Calculated properties

1. Ag2BiSbSe4(110) surface (space group Imma, orthorhombic), 5.7 Å thick layer: r²SCAN ionisation energy 4.81 eV
2. V-Sn compound VSn2 (space group I4/mcm, tetragonal), (101) surface, 6.2 Å thick layer: GGA-PBEsol work function Φ 4.24 eV
3. Y3SnTe2 (space group Immm): mBEEF electronic DOS in a window of about ±0.4 eV centered on the Fermi energy 0.328 states/eV per atom
4. Zr8ZnN4 (zirconium zinc nitride) (space group P-1, triclinic), neutral vacant zirconium site (VZr) (site 2 of 2), 26-atom supercell, referenced to the pure elements: r²SCAN E_form 3.70 eV
5. NaBeP (sodium beryllium phosphide) (space group P-6m2, hexagonal), aluminum-on-beryllium substitution (AlBe), x_Al = 25%: HSE theoretical largest eigenvalue gap in the neighborhood of the Fermi level 0.891 eV, theoretical ε(lowest unoccupied) − ε(highest occupied) 0.000 eV
6. Nb2Mn3Ge (space group R-3m), neutral Mn vacancy, 24-atom cell, from the pure elements: HSE (remark: doubtful: it includes the strain energy of another functional's geometry) E_form -0.14 eV
7. Sc-Ir-Co-In compound ScIrCoIn (space group F-43m, cubic): vdW-DF (remark: doubtful: it includes the strain energy of another functional's geometry) formation energy from the elements -0.39 eV/atom
8. CrMoCN (space group P-3m1, trigonal): AM05 electronic DOS in a window of about ±0.4 eV centered on the Fermi energy 0.406 states/eV per atom
9. Ca3Mg2In2 (space group Immm): SevenNet-0 (machine-learned potential) (remark: without LO-TO splitting) highest phonon wavenumber at q = 0 (without LO–TO splitting) 236 cm-1
10. Zr2MoB6 (zirconium molybdenum boride) (space group P6/mmm, hexagonal), neutral vacant boron site (VB), 27-atom supercell, referenced to the pure elements: LAK (remark: doubtful: it includes the strain energy of another functional's geometry) E_form 1.77 eV
11. CaRu2CP(100) surface (space group Cmcm, orthorhombic), 7.5 Å thick layer: GGA-PBEsol work function Φ 4.04 eV
12. Mg3HfTiMnN6 (space group C2, monoclinic): r²SCAN (remark: doubtful) conduction-band effective mass 0.48 m_0